Computed values

| Formula | Space group | Case | Functional | Result |
|---|---|---|---|---|
| Al2InP3 | - | (010)-cut slab, ~12 Å thick ({110} of the parent cubic lattice), outermost P replaced by Sb | PBE+D3(BJ) | theoretical bandgap energy 0.31 eV |
| ordered Mg0.25Zn0.75O | Pm-3m, No. 221 | - | DFT-r2SCAN | V/N 9.6 Å^3/atom |
| (100) AuCoAs2S2 surface | P2_1, No. 4 | thickness t = 17.6 Å | DFT-PBEsol | average DOS within approximately ±0.2 eV of the Fermi level 0.532 states/eV per atom |
| GeSi4C | P3m1, No. 156 | neutral vacancy on the Si sublattice (next to 1 Ge and 3 Si), cell size N_atoms = 24 | DFT-PBEsol | average outward displacement of the defect's nearest neighbors -0.421 Å; maximum host-atom displacement 0.440 Å |
| CdZnSeTe | Cm | neutral Cd-on-Te antisite (site 2 of 3), 24-atom cell, from the pure elements | DFT-r2SCAN | formation energy 3.02 eV |
| Fe | - | (001)-cut slab, approximately 7 Å thick | DFT-PBE | E_vac − EF 3.85 eV |
| AgNiY2Mg | Cmmm, No. 65 | - | DFT-PBEsol | lattice parameter a 10.68 Å; unit-cell parameter b 11.15 Å; unit cell dimension c 3.611 Å; mass per unit volume 5.692 g/cc; mean NN distance 2.785 Å; average distance from Ag to its 9 nearest neighbors 3.023 Å |
| In2Ga2SSe3 | Cm | - | PBE+D3(BJ) | electron effective mass m* 0.12 m0 |